## gas-phase ion-pair formation e⁻ + AsMe2Ph → AsMePh⁺ + CH3⁻ + e⁻
ωB97M-V//ωB97X-D3(BJ) results
remark: not checked against measurements
thermochemical threshold energy at 0 K: 9.80 eV

## the gas-phase dissociative electron attachment e⁻ + RuO2Br2 → RuO2Br⁻ + Br
CCSD(T)//ωB97X-D3(BJ) results
remark: not checked against measurements; some of this molecule's thresholds have a large triples correction
thermochemical threshold energy at 0 K: -1.44 eV

## dissociative electron capture by gaseous VO₂Br to give VOBr⁻ and atomic oxygen
PBE0-D3(BJ)//ωB97X-D3(BJ) results
remark: not checked against measurements
thermochemical threshold energy at 0 K: 3.15 eV

## ion-pair production in the gas phase (e + SeCl(NH₂) → SeCl⁺ + NH₂⁻ + e)
ωB97M-V//ωB97X-D3(BJ) results
remark: not checked against measurements
thermochemical threshold energy at 0 K: 11.24 eV

## the gas-phase dissociative ionization e⁻ + RhH(PF3)4 → RhH(PF3)3⁺ + PF3 + 2 e⁻
B2GP-PLYP-D3(BJ)//ωB97X-D3(BJ) results
remark: not checked against measurements
thermochemical threshold energy at 0 K: 10.17 eV

## gas-phase DI channel e⁻ + NiI(NH₂) → 2e⁻ + Ni(NH₂)⁺ + I
r²SCAN-D4//ωB97X-D3(BJ) results
remark: not checked against measurements
thermochemical threshold energy at 0 K: 10.82 eV

## ion-pair production in the gas phase (e + WF₅(OH) → WF₅⁺ + OH⁻ + e)
PBE0-D3(BJ)//ωB97X-D3(BJ) results
remark: not checked against measurements
thermochemical threshold energy at 0 K: 11.49 eV

## gas-phase dissociative electron attachment e⁻ + SnH3(SiMe3) → SnH3 + SiMe3⁻
CCSD(T)//ωB97X-D3(BJ) results
remark: not checked against measurements
thermochemical threshold energy at 0 K: 2.06 eV

## dissociative electron attachment to gas-phase ZrF₃(NH₂) producing ZrF₃⁻ and NH₂
CCSD(T)//ωB97X-D3(BJ) results
remark: not checked against measurements
thermochemical threshold energy at 0 K: 3.25 eV

## gas-phase ion-pair formation e⁻ + MoEtCl → MoCl⁻ + C2H5⁺ + e⁻
CCSD(T)//ωB97X-D3(BJ) results
remark: not checked against measurements; a ground state's spin is unsure
thermochemical threshold energy at 0 K: 9.42 eV

## the gas-phase dissociative ionization e⁻ + GaMe2(OSiMe3) → GaMe(OSiMe3) + CH3⁺ + 2 e⁻
ωB97M-V//ωB97X-D3(BJ) results
remark: not checked against measurements
thermochemical threshold energy at 0 K: 12.93 eV

## dissociative electron attachment to gas-phase MnCl(CO)₅ producing MnCl(CO)₄⁻ and CO
r²SCAN-D4//ωB97X-D3(BJ) results
remark: not checked against measurements
thermochemical threshold energy at 0 K: -1.33 eV

## the gas-phase dissociative electron attachment e⁻ + AsOCl2 → AsOCl⁻ + Cl
ωB97M-V//ωB97X-D3(BJ) results
remark: not checked against measurements
thermochemical threshold energy at 0 K: -0.46 eV

## dissociative electron attachment to gas-phase MnCl(CO)₃ producing MnCl(CO)₂⁻ and CO
r²SCAN-D4//ωB97X-D3(BJ) results
remark: not checked against measurements; the double hybrid and the other functionals disagree; a ground state's spin is unsure
thermochemical threshold energy at 0 K: -0.38 eV

## gas-phase dissociative electron attachment e⁻ + GaCl2(NEtMe) → GaCl2⁻ + NEtMe
r²SCAN-D4//ωB97X-D3(BJ) results
remark: not checked against measurements
thermochemical threshold energy at 0 K: -0.07 eV

## the gas-phase dissociative ionization e⁻ + GaMe3(NHMe2) → GaMe2(NHMe2) + CH3⁺ + 2 e⁻
PBE0-D3(BJ)//ωB97X-D3(BJ) results
remark: not checked against measurements
thermochemical threshold energy at 0 K: 13.24 eV